Calculated properties

With r²SCAN, we obtain for Co₃GeSi₅ (#44) a width of the hyperbolic range of photon energy of 0.00 eV, a chroma C* of 12, a lightness L* of 60, a redness a* of 2, a yellowness b* of -12 and a least plasma energy over polarisations of 5.86 eV.